DFT results

CuCaNa2F6 (P2_1/c); r²SCAN+U; quadrupole coupling size (Ca): 2.16 MHz; highest NQR line (Ca): 0.426 MHz; field gradient Vzz (Cu): -25.5 ×10²¹ V/m²; field gradient's asymmetry (Cu): 0.03; quadrupole coupling size (Cu): 136 MHz; highest NQR line (Cu): 67.8 MHz
Al3ZnMg (P2_1/m); r2SCAN meta-GGA; field gradient Vzz (Mg): -0.42 ×10²¹ V/m²; field gradient's asymmetry (Mg): 0.57; quadrupole coupling size (Mg): 2.01 MHz; highest NQR line (Mg): 0.569 MHz; field gradient Vzz (Zn): 3.50 ×10²¹ V/m²; field gradient's asymmetry (Zn): 0.87
Pd4Li3Sb (I4/mmm); r2SCAN meta-GGA; interband ε2 (3 eV): 9.1; interband ε2 (5 eV): 4.0
Zr3PoCl7 (P1); r²SCAN+rVV10; electron mass (at 14° from the normal to the ac plane): 2.3 m_e; electron mass (at 14° from c): 3.4 m_e
URaSi2O8 (Cmcm); r2SCAN meta-GGA; energy of formation: -3.22 eV per atom
Ga2Ru4CrSc (P4/mmm); r2SCAN meta-GGA; states at the Fermi level: 0.65 per eV per atom
NpInBa2O6 (Fm-3m); r2SCAN meta-GGA; theoretical least direct gap: 1.11 eV; theoretical band gap with spin-orbit coupling: 0.78 eV
CrCaF5 (C2/c); r²SCAN+U; field gradient Vzz (Ca): -2.42 ×10²¹ V/m²; field gradient's asymmetry (Ca): 0.57; quadrupole coupling size (Ca): 2.39 MHz; highest NQR line (Ca): 0.495 MHz; field gradient Vzz (Cr): 5.21 ×10²¹ V/m²; field gradient's asymmetry (Cr): 0.96
NbFe2MgO6 (P1); r²SCAN+U; elastic constant (C44): 63.9 GPa; elastic constant (C55): 69.3 GPa; elastic constant (C66): 79.6 GPa; elastic constant (C14): -6.3 GPa; elastic constant (C15): -15.2 GPa; elastic constant (C16): 2.7 GPa
NiCo3La2Si4 (P-4m2); r2SCAN meta-GGA; electrons per atom (filled shells, Ni 3d): 8.9; band centre from the Fermi level (filled shells, Ni 3d): -2.36 eV; electrons per atom (filled shells, Si 3p): 3.0; band centre from the Fermi level (filled shells, Si 3p): -3.27 eV
Ga2SrBaGe2 (P-3m1); r2SCAN meta-GGA; shear modulus: 39.6 GPa; Young's modulus: 93.2 GPa; Poisson ratio: 0.18; density: 5.35 g/cm³; hydrostatic bulk modulus: 47.4 GPa; universal anisotropy index: 0.32
YTlSeS (P-6m2); r²SCAN+rVV10; distance to the next valence band: 0.80 eV
Ni5Cu2Al (I4/mmm); r2SCAN meta-GGA; states at the Fermi level: 0.56 per eV per atom
bodieite (Bi2SO10Te2); r2SCAN meta-GGA; field gradient Vzz (S): -0.61 ×10²¹ V/m²; field gradient's asymmetry (S): 0.03; quadrupole coupling size (S): 1.02 MHz; highest NQR line (S): 0.508 MHz
Al2Ba3Si3 (Cmcm); r2SCAN meta-GGA; interband ε2 (3 eV): 19; interband ε2 (5 eV): 6.0
PuLa2Rb3Te6 (C2/m); r²SCAN+rVV10; hole mass (at 5° from a): 1.9 m_e; hole mass (along b): 6.0 m_e; hole mass (at 5° from the normal to the ab plane): 20 m_e
Pd5RhMg6 (Cmmm); r2SCAN meta-GGA; volume: 15.4 Å³ per atom
BaCaMg2Ag4 (R-3m); r2SCAN meta-GGA; resistivity times mean free path along worst axis: 36.3 ×10⁻¹⁶ Ω m²
InNiPt2 (P4/mmm); r2SCAN meta-GGA; shear modulus: 78.7 GPa; Young's modulus: 209 GPa; Poisson ratio: 0.33; density: 15.4 g/cm³; hydrostatic bulk modulus: 199 GPa; universal anisotropy index: 0.49
PtV11 (Immm); r2SCAN meta-GGA; states at the Fermi level per eV per atom of its element (V 3d): 0.95; states at the Fermi level per eV per atom of its element (Pt 5d): 0.14
AuPd2Sr4 (Cm); r2SCAN meta-GGA; electrons per atom (filled shells, Pd 4d): 9.7; band centre from the Fermi level (filled shells, Pd 4d): -2.65 eV; electrons per atom (filled shells, Au 5d): 9.9; band centre from the Fermi level (filled shells, Au 5d): -4.73 eV
GaPu (Immm); r2SCAN meta-GGA; nearest neighbours (Ga–Ga): 2.64 Å; nearest neighbours (Pu–Ga): 3.14 Å
CuCoTe4 (C2/m); r2SCAN meta-GGA; volume: 23.6 Å³ per atom
MoNbPaO6 (P-31c); r²SCAN+U; sizes of spin moments (with spin-orbit coupling, Pa): 0.14 μB; sizes of spin moments (with spin-orbit coupling, Nb): 0.34 μB; sizes of spin moments (with spin-orbit coupling, Mo): 1.82 μB
Zn2Ba3Si2 (C2/m); r2SCAN meta-GGA; elastic constant (C11): 35.9 GPa; elastic constant (C12): 22.0 GPa; elastic constant (C13): 23.9 GPa; elastic constant (C22): 46.7 GPa; elastic constant (C23): 18.3 GPa; elastic constant (C33): 55.6 GPa
BaPdPtIn5 (Imm2); r2SCAN meta-GGA; resistivity times mean free path along worst axis: 29.1 ×10⁻¹⁶ Ω m²
TbSm2Cs3Se6 (C2/m); r²SCAN+rVV10 shifted to the HSE06 gap; refractive index at long wavelengths: 2.29; electronic permittivity: 5.24; refractive index at 589 nm: 2.44; birefringence at long wavelengths: 0.082; birefringence at 589 nm: 0.117; Abbe number: 10
BiLiB2O5 (C2/c); r2SCAN meta-GGA; electron mass (at 10° from [101]): 0.50 m_e; electron mass (along [10−1]): 0.86 m_e; electron mass (along b): 4.2 m_e
GaZnPtIr (Pmmm); r2SCAN meta-GGA; volume: 14.0 Å³ per atom
C11H15BINO4 (P2_1); r²SCAN+rVV10; energy above hull: 186 meV/atom; cohesive energy: 4.76 eV/atom; density: 1.89 g/cm³; formation energy with spin-orbit coupling: -0.406 eV/atom
CrYOSe2 (C2/m); r2SCAN meta-GGA; log moment slope with log volume: 0.39; hydrostatic bulk modulus: 100 GPa
Sc2In2S (R-3m); r2SCAN meta-GGA; electrons per atom (filled shells, Sc 3d): 2.0; band centre from the Fermi level (filled shells, Sc 3d): -2.31 eV; electrons per atom (filled shells, In 5s): 1.2; band centre from the Fermi level (filled shells, In 5s): -5.11 eV; electrons per atom (filled shells, In 5p): 2.0; band centre from the Fermi level (filled shells, In 5p): -2.26 eV